Simulation summary

DFT-r2SCAN gives an ordered Hf0.5Zr0.5O2(1 1 4) slab [I4_1/a, #88] (4 O termination above HfZr) a surface energy of 1.26 J/m2. DFT-r2SCAN gives a CuHoSi(10-12) slab [P6_3/mmc, #194] (CuSi termination above 2 Ho) a surface energy of 1.40 J/m2. r2SCAN+rVV10 gives the (110) surface of Ca3YSe4 [Cmmm] (ending in half a plane of Ca over 2 Se) a surface energy of 1.15 J/m2. r2SCAN+U gives an elpasolite FeKRb2F6(1 1 0) slab (2 F termination above Rb2KFeF2) a surface energy of 0.37 J/m2. DFT-r2SCAN gives the (001) surface of AgCu2SbS4 [I-42m] (ending in half a plane of Cu over 2 S) a surface energy of 0.34 J/m2. DFT-r2SCAN gives the (001) surface of Y6S5 [C2/m] (ending in half a plane of S over 3 Y) a surface energy of 1.19 J/m2. r2SCAN+rVV10 gives the (1 1 -1) surface plane of caustic soda (NaOH) [P2_1/m, #11] (O termination above NaH) a surface energy of 0.31 J/m2. DFT-r2SCAN gives a Cr2BaAs2(1 0 1) slab [I4/mmm, #139] (a half layer of Ba termination above Cr) a surface energy of 0.97 J/m2. DFT-r2SCAN predicts that the (110) surface of Ag2CdGeS4 [Pna21] (ending in S over Ag3GeS) has a surface energy of 0.41 J/m2. DFT-r2SCAN predicts that an Ag2GeS3(0 1 0) slab [Cmc2_1, #36] (Ag2S termination above Ge) has a surface energy of 0.28 J/m2. DFT-r2SCAN gives the (011) surface of Ti5C4N [Immm] (ending in half a plane of N over Ti) a surface energy of 2.41 J/m2. DFT-r2SCAN predicts that the (100) surface of Y3Si4 [Cmcm] (ending in Y3Si4 over Y3Si4) has a surface energy of 1.42 J/m2. DFT-r2SCAN gives the (100) surface of Rb2ZnH4 [Pnma] (ending in Rb over H) a surface energy of 0.28 J/m2. DFT-r2SCAN predicts that a Sn6V6Ho(10-11) slab [P6/mmm, #191] (2 Sn termination above 3 V) has a surface energy of 1.52 J/m2. DFT-r2SCAN predicts that a VBaO3Cl(1 0 0) slab [Pnma, #62] (Ba termination above O) has a surface energy of 0.50 J/m2. DFT-r2SCAN predicts that a Cs2H2SiP4O14(1 0 -1) slab [P-1, #2] (H (out of HP) termination above O, Cs, O, P (out of HP) and O) has a surface energy of 0.18 J/m2. DFT-r2SCAN predicts that a CuNiScSi2(0 0 1) slab [I-4m2, #119] (a half layer of Sc termination above Si) has a surface energy of 2.11 J/m2. DFT-r2SCAN gives a Chevrel-phase Mo3S4(01-12) slab (S termination above S and Mo) a surface energy of 0.58 J/m2. r2SCAN+U predicts that a BaV2P4O14(0 0 1) slab [P-1, #2] (O termination above PO) has a surface energy of 0.74 J/m2. r2SCAN+U gives the (1 1 0) surface plane of iron(II) hydroxychloride (Fe2(OH)3Cl) [C2/m, #12] (a half layer of Fe termination above H) a surface energy of 0.64 J/m2. DFT-r2SCAN gives a PdYGe(1 0 0) slab [Imm2, #44] (PdYGe termination above PdYGe) a surface energy of 1.51 J/m2. DFT-r2SCAN predicts that an InSr5Ge2(1 0 1) slab [I4/mcm, #140] (a half layer of Sr termination above a half layer of In, a half layer of Sr and Ge) has a surface energy of 0.71 J/m2. r2SCAN+rVV10 predicts that a NbS8P2(1 1 1) slab [Cmce, #64] (S termination above 2 S) has a surface energy of 0.18 J/m2. DFT-r2SCAN gives the (111) surface of B2 RhAl [Pm-3m] (ending in half a plane of Rh over Al) a surface energy of 2.41 J/m2. DFT-r2SCAN gives a pyrite-type zinc diselenide(2 1 0) slab (a half layer of Zn termination above Se) a surface energy of 0.28 J/m2. r2SCAN+rVV10 gives the (001) surface of LaBiIn2Se4 [P2/m] (ending in half a plane of In over 2 Se) a surface energy of 0.23 J/m2. r2SCAN+rVV10 predicts that the (10-10) surface of Ba2Zn2Bi2O [P63/mmc] (ending in half a plane of Ba over Zn2Bi2O) has a surface energy of 0.98 J/m2. DFT-r2SCAN predicts that the (11-20) surface of Ti2W5 [R-3m] (ending in Ti2W5 over Ti2W5) has a surface energy of 2.97 J/m2. DFT-r2SCAN gives a MnTbSi(0 0 1) slab [P4/nmm, #129] (Tb termination above Si) a surface energy of 1.03 J/m2. r2SCAN+U gives a SrCaCoP2O8(0 1 0) slab [P-1, #2] (O termination above O (out of PO), a half layer of O, P (out of PO) and Co) a surface energy of 0.94 J/m2. r2SCAN+rVV10 predicts that a HgC4N3H5Cl2(0 0 1) slab [P2_1/m, #11] (H termination above C and 2 H) has a surface energy of 0.14 J/m2. r2SCAN+rVV10 gives a SnGa4Ba4Se12(1 0 0) slab [P-42_1c, #114] (Se termination above Ga and BaSe) a surface energy of 0.60 J/m2.